Computed values

crystal & symmetry & system & functional & remark & result \\
\hline
TiO$_{2}$-II & Pbcn, No. 60 & point defect V$_{O}$ & hybrid DFT (HSE06) & further charges may be stable & (2+/1+) double donor level above the valence band 3.57 eV; (2+/1+) double donor level below the conduction band 0.63 eV \\
AgHgSI & Pmma, No. 51 & diffusion of interstitial Ag, ion charge: 1, path: the easiest & HSE06 on a learned potential's paths & - & E$_{m}$ 0.09 eV \\
BaZn2O3 & Immm & interstitial H & r²SCAN with HSE06 band edges & - & (1+/1-) transition level above the valence band 2.85 eV; (1+/1-) transition level below the conduction band 0.31 eV \\
α-quartz SiO$_{2}$ & P3$_{2}$21, No. 154 & point defect O$_{i}$ & r²SCAN with HSE06 band edges & - & (1+/0) donor level above the valence band 1.09 eV; (1+/0) donor level below the conduction band 6.69 eV; (0/1-) acceptor level above the valence band 3.95 eV; (0/1-) acceptor level below the conduction band 3.83 eV; (1-/2-) double acceptor level above the valence band 4.95 eV; (1-/2-) double acceptor level below the conduction band 2.83 eV \\
Sc$_{2}$Ti$_{2}$O$_{7}$ (1 1 0) surface & C2/m, No. 12 & O termination above O and Sc, from the bulk band edges & DFT (r2SCAN) & - & IP 8.02 eV \\
Bi$_{2}$W$_{2}$O$_{9}$ (1 0 0) surface & Pbcn, No. 60 & a half-occupied layer of O termination above O and W & DFT (r2SCAN) & - & theoretical electronic band gap of the surface 2.10 eV \\
Ba$_{2}$Si$_{3}$O$_{8}$ & P2$_{1}$/c, No. 14 & point defect K$_{Ba}$, reduced coordinates (0.08, 0.23, 0.11), position 4e & r²SCAN with HSE06 band edges & further charges may be stable & emission FWHM at 300 K for electron capture in charge state 0 0.76 eV \\
Cd$_{2}$ZnTe$_{2}$Se & Cmc2$_{1}$, No. 36 & point defect V$_{Cd}$ & hybrid DFT (HSE06) & further charges may be stable & (2+/0) transition level above the valence band 0.28 eV; (2+/0) transition level below the conduction band 1.46 eV; (0/2-) transition level above the valence band 0.67 eV; (0/2-) transition level below the conduction band 1.07 eV \\
BaPt$_{2}$Sb$_{2}$ (1 1 $\bar{1}$) surface & C2/m, No. 12 & a half-occupied layer of Ba termination above Pt & DFT (r2SCAN) & - & specific surface energy 0.73 J m⁻² \\
juangodoyite Na$_{2}$Cu(CO$_{3}$)$_{2}$ (1 0 0) surface & - & NaO termination above O & DFT (r2SCAN) & - & outward shift δz of outer Na atoms with respect to mid-slab -0.45 Å; outward shift δz of outer O atoms with respect to mid-slab -0.20 Å \\
half-Heusler HfPdSn (1 1 1) surface & - & Sn termination above Pd, from the bulk band edges & hybrid DFT (HSE06) & - & electron affinity (EA) 3.73 eV \\
K$_{2}$VO$_{2}$F$_{3}$ (1 0 0) surface & Pnma, No. 62 & 2 O termination above K, F, V and KF, from the bulk band edges & hybrid DFT (HSE06) & - & electron affinity (EA) 2.84 eV \\
MgZnMnF6 & P-31c & (10-12) surface, ending in 2 F over 2 F and MgZn, from the bulk band edges & hybrid DFT (HSE06) & - & IP 8.08 eV \\
MoPt2 & Immm & Mo and Pt on each other's sites, charge: 0 & DFT (r2SCAN) & - & formation energy of a pair of neighbouring anti-site defects 1.40 eV \\
Tb2FeGa8 & P4/mmm & (001) surface, ending in TbGa over 2 Ga and TbGa & DFT (r2SCAN) & - & vacuum work function 3.02 eV \\
Sn$_{3}$Se$_{3}$S & P2$_{1}$/m, No. 11 & - & r²SCAN+rVV10 & - & V/N 26.2 Å³ per atom \\
PtS$_{2}$Cl$_{2}$ & C2/m, No. 12 & - & r²SCAN+rVV10 & - & V/N 20.7 Å³ per atom \\
brownmillerite Sr$_{2}$ScGaO$_{5}$ & - & point defect Ga$_{Sc}$ & r²SCAN with HSE06 band edges & - & emission FWHM at 300 K for electron capture in charge state +1 0.70 eV \\
Ca5ZnO6 & C2/m & Ca vacancy, site 2a at 0 0 0, in the growth that favours it most & r²SCAN with HSE06 band edges & further charges may be stable & formation energy (E$_{F}$ = E$_{g}$/2) -0.20 eV \\
Cu$_{2}$Ga$_{2}$SeS$_{3}$ & C2, No. 5 & point defect Cr$_{Cu}$ & r²SCAN with HSE06 band edges & - & unpaired electron number in the q = +1 state 4; unpaired electron number in the q = 0 state 5 \\
Sr4Ca5 & I4/mmm & (100) surface, ending in half a plane of Sr2Ca over 2 Ca & DFT (r2SCAN) & - & outward shift δz of outer Sr atoms with respect to mid-slab -0.10 Å; outward shift δz of outer Ca atoms with respect to mid-slab -0.16 Å \\
TaCoGe (2 1 0) surface & Pnma, No. 62 & Ge termination above Ta & DFT (r2SCAN) & - & vacuum work function 4.64 eV \\
orthorhombic SmCo2In & Pmma, no. 51 & neutral In vacancy defect (Vac_In), In-rich regime & DFT (r2SCAN) & - & formation energy before relaxation 1.85 eV; change in total magnetic moment excluding 4f moments 0.5 μ_B \\
Sr$_{2}$V$_{0.375}$Ti$_{0.625}$O$_{4}$ & I4/mmm, No. 139 & random-alloy phase & r²SCAN+U & - & E$_{form}$ -3.24 eV/atom \\
Cd$_{3}$ZnO$_{4}$ & Pmn2$_{1}$, No. 31 & point defect Pm$_{Cd}$, 2a site at (0, 0.16, 0) & r²SCAN with HSE06 band edges & further charges may be stable; Its formation energy is below zero at every Fermi level, so either the crystal takes up this defect in bulk, or a competing phase that would limit it isn't listed; 4f levels left out & (1+/0) donor level above the valence band 1.29 eV; (1+/0) donor level below the conduction band 0.01 eV \\
Li7Sn2 & Cmmm & (010) surface, ending in Sn over Li & DFT (r2SCAN) & - & vacuum work function 3.23 eV \\
Ag$_{2}$GeO$_{3}$ & P2$_{1}$2$_{1}$2$_{1}$, No. 19 & neutral point defect V$_{O}$, Wyckoff 4a, (x, y, z) = (0.15, 0.92, 0.96), O-rich chemical potentials & DFT (r2SCAN) & - & defect formation enthalpy ΔH$_{f}$ 2.13 eV \\
zircon ErVO$_{4}$ (1 0 1) surface & - & Er termination above 2 O & DFT (r2SCAN) & - & specific surface energy 1.10 J m⁻² \\
monoclinic AlNbO4 & C2/m & Ti on Nb's site & r²SCAN with HSE06 band edges & further charges may be stable & unpaired electron number in the q = 0 state 1; unpaired electron number in the q = -1 state 0.00 \\
CsAs2Se3 & Pnma & F on Se's site, site 8d at 0.12 0.51 0.34, in the growth that favours it most & r²SCAN+rVV10 with HSE06 band edges & - & formation energy (E$_{F}$ = E$_{g}$/2) 0.95 eV \\
KZnSb (0001) surface & P6$_{3}$/mmc, No. 194 & a half-occupied layer of K termination above ZnSb, from the bulk band edges & r²SCAN+rVV10 & The ionisation energy lies outside the usual range, so it may be wrong & electron affinity (EA) 0.38 eV \\
KNbF$_{6}$ (0 0 1) surface & P4$_{2}$/mcm, No. 132 & a half-occupied layer of K termination above 2 F, from the bulk band edges & DFT (r2SCAN) & - & IP 8.89 eV \\